DFT results

formula	symmetry	system	functional	remark	result
bare (111) face of Pt	-	one impact of a neutral 6.8 eV Xe atom, incident at 30° from the normal, on a line that passes 0.41 Å from Pt at the top and 0.81 Å from Pt 2.3 Å below the top, slab at 0 K, at the moment of the greatest force on the projectile	RPBE on r2SCAN geometries	not checked against measurements; one trajectory, not a mean	P.E. w.r.t. the resting slab and a non-interacting projectile 5.18 eV
one tungsten atom incorporated on the aluminum sublattice in the outermost plane of the aluminum-terminated (100) face of RuAl	-	-	rev-vdW-DF2	this method missed its lab check on pure metals	substitutional formation energy E_form (W supplied by solid tungsten, Al removed to solid aluminum) 2.40 eV; solute segregation energy (zero at the corresponding site 5.8 Å deep, negative where this site is more stable) 2.08 eV
the reaction SiClF* → SiCl* + F* on Si-terminated C54-TiSi2(111) precovered with 17.6 Si per nm²	-	1.36 nm² cell	optB88-vdW//rev-vdW-DF2	not checked against measurements; the surface itself rearranges; the layer rearranges into a lower form than its reference; an adsorbed state may be short-lived; the layer has a lower arrangement that the search missed; the search may have missed a lower arrangement of the layer	reaction energy with each species adsorbed separately 0.13 eV
a parallel bilayer of PtSe2 in AbC CaB stacking	-	sites lettered from the bottom, anions in capitals	HSE06-D3(BJ) on r2SCAN+rVV10 geometries	not checked against measurements; sensitive to the layer spacing, which this method didn't relax	relative energy with respect to AbC AbC stacking 221.87 meV per unit cell
amorphous mixed oxide of indium, gallium and zinc in the atomic proportions 1:2:1	-	O atom (bonded to 2 In and 1 Ga; 2.53 Å from the defect) at interstitial H (charge -1; as a hydroxyl; nearest metals In at 2.6 Å, Ga at 2.6 Å, In at 2.6 Å, Ga at 2.9 Å and Ga at 3.3 Å)	r2SCAN meta-GGA	such values missed their lab check; a learned potential made the glass; metals trap two of the electrons, and in HSE06 such forms are almost never as stable as charge +1; includes a lasting rearrangement of the glass	¹⁷O quadrupole coupling constant (C_Q) 4.76 MHz; quadrupolar asymmetry parameter ηQ 0.71
α-quartz silica	P3_221	Au_i defect, M_tot = 0 μ_B at q = +1, M_tot = 1 μ_B at q = 0	HSE06 hybrid DFT	one charge is never the lowest (negative U); such energies were too low in their lab check	photon energy of vertical emission on electron capture at charge +1, if radiative 0.70 eV; vertical photoionisation energy for electron release from charge state 0 4.40 eV; vertical transition energy for radiative hole capture, initial charge state 0 3.42 eV; vertical hole photoionization energy of the defect in charge state +1 7.12 eV
bare Cu(111) slab	-	bis(ethylcyclopentadienyl)ruthenium adsorbed on a full inhibitor layer of 1-octanethiol (bound by OctSH → C8H17S* + ½ H2; 6.1 per nm²), A = 1.48 nm², P = 10 Pa	transition-state theory on rev-vdW-DF2//r2SCAN+rVV10	not checked against measurements; with estimated vibrations	log10 θeq of the intact molecule at 250 °C, neglecting reactions -11.0
O-precovered Ru(0001) (0.25 ML, hcp sites, 2×2)	-	surface Ru atom (bonded to O and 9 Ru, and to C and W of the adsorbate; 1.1 Å below the adsorbate-free surface's top heavy atom; one of 2 alike) beside reacted W(CO)6 (split into C5O5W (on Ru) and CO (on Ru)), 0.99 nm⁻² coverage	RPBE ΔSCF on r2SCAN+rVV10 geometries	its lab check passed, but had no case like this; other products may be lower	Fermi-referenced Ru 3d5/2 XPS binding energy calibrated to a single measured peak 280.05 eV; Ru 3d5/2 BE shift from the substrate signal 0.05 eV
the gas-phase dissociation BCl(NEtMe)⁻ → BCl⁻ + NEtMe	-	-	ωB97M-V//ωB97X-D3(BJ)	not checked against measurements	dissociation energy at 0 K 4.31 eV
gaseous RuEt	-	name: ethylruthenium	ωB97M-V//ωB97X-D3(BJ)	not checked against measurements; a species has a lower, rearranged form; spin-contaminated	VEA 0.66 eV; electron affinity E(optimized neutral) − E(optimized anion) 0.68 eV
CuAl	C2/m	vacancies created by randomly removing Cu atoms, Cu-site fraction 6%, overall site fraction 3.0/100	GGA-PBEsol	-	volumetric mass density 5.34 g/cc; ΔV/V0 vs. the defect-free crystal with equal site count (uncertainty ≥ 0.5 percentage points) -1.1 %
4H-silicon carbide	P6_3mc	As_Si-N_C, 4H polytype, charge +1, spin 1/2, on the hexagonal site of C and the quasi-cubic site of Si, about Cs symmetry, nucleus: As with 3 C at 1.92 Å, part of the defect and with the most spin	PBEsol on HSE06 geometries	-	⁷⁵As nuclear quadrupole coupling constant -16.4 MHz; N↑ − N↓ in the atom's Voronoi cell 0.334 electrons
Al3Li	Pm-3m	V_Li defect	PBEsol + defect scattering theory	not checked against measurements	residual resistivity per atomic percent in the dilute limit 0.288 μΩ cm per at.%
isolated system of one neutral argon atom and one neutral gold atom	-	lowest state found, referenced to the free atoms	scalar-relativistic r2SCAN	not checked against measurements	interatomic potential energy U(r) at r = 0.3 Å 8229.3 eV; interatomic potential energy U(r) at r = 0.35 Å 5537.9 eV; interatomic potential energy U(r) at r = 0.4 Å 3837.5 eV; interatomic potential energy U(r) at r = 0.45 Å 2717.1 eV; interatomic potential energy U(r) at r = 0.5 Å 1970.8 eV; interatomic potential energy U(r) at r = 0.6 Å 1108.6 eV
Al(110) slab, initially bare, with H surface coverage of 6.7 atoms per square nanometre	-	lateral cell area of 0.90 nm²	r2SCAN+rVV10	a rebuilt layer, which a real surface needn't reach	number of severed backbonds in the slab cell 6
O3 on aminated monoclinic HfO2(001) bearing 3.8 nm⁻² bridging NH2 and 3.8 nm⁻² bridging OH	-	associative (non-dissociative) adsorption at 0.95 nm⁻²	rev-vdW-DF2//r2SCAN+rVV10	not checked against measurements; the surface is metastable, as it has a lower form; at best metastable, as a reacted form is lower in r2SCAN+rVV10; a bond of the surface opens	Ead (negative values indicate attraction to the surface) -0.98 eV